Simulation summary

Q: What does hybrid DFT (HSE06) give for the (100) surface of Cs2OsCl5Br (space group I4mm) (14.6 Å film)?
A: The ionization energy is 6.24 eV.

Q: What does DFT (LDA) give for indium gallium aluminum arsenide (In$_{3}$GaAl$_{8}$As$_{12}$) (space group Cm) (remark: doubtful: it includes the strain energy of another functional's geometry)?
A: The ΔE$_{f}$ is -0.38 eV atom⁻¹.